First-principles data

AlN(0001), with three F for every four top Al atoms, surface Al atom (bonded to 3 N and F; 1.8 Å below the adsorbate-free surface's top heavy atom; one of 2 alike) beside intact adsorbed PH3, coverage 1.00 per nm² by HSE06 ΔSCF on r2SCAN+rVV10 geometries (remark: its lab check passed, but had no case like this; the slab has an unscreened polarization field; the slab's own field lowers the top's lines by roughly 0.55 eV against the substrate's; its calibration, in a metal, may not carry over; a bond of the surface opens) → core-level Al 2p3/2 binding energy (from the vacuum level of the adsorbate-free surface, calibrated to one measured line) 81.00 eV
chlorinated α-Al2O3(0001), with 5.1 terminal Cl and 5.1 bridging OH per nm², surface Al atom (bonded to 3 O and Cl, and to N of the adsorbate; 1.9 Å below the adsorbate-free surface's top heavy atom) beside the adsorbed product of the step O-H* + SiH2(NEt2)2 → O-SiH2(NEt2)* + HNEt2, coverage 0.73 per nm² by PBEsol ΔSCF on r2SCAN+rVV10 geometries (remark: its lab check passed, but had no case like this; its calibration, in a metal, may not carry over; the product may have lower forms) → core-level Al 2p3/2 binding energy (from the vacuum level of the adsorbate-free surface, calibrated to one measured line) 80.69 eV